First-principles data

Sr4Zn3Ga (space group #25), neutral Zn vacancy (V_Zn) (site 3 of 3), 32-atom cell, from the pure elements
functional: PBEsol
formation enthalpy: 0.71 eV

CSi7 (space group #115), neutral Si vacancy (V_Si) (site 1 of 4), 32-atom cell, C-rich
functional: PET-OMat-S (machine-learned potential)
formation enthalpy: 3.05 eV

La2Pt5Zn5 (space group #47), neutral La vacancy (V_La) (next to 6 Pt and 12 Zn), 24-atom cell, from the pure elements
functional: r²SCAN+SOC
formation enthalpy: 4.23 eV

BaCu3S3 (space group #148), neutral S vacancy (V_S), 28-atom cell, from the pure elements
functional: r²SCAN
formation enthalpy: 1.73 eV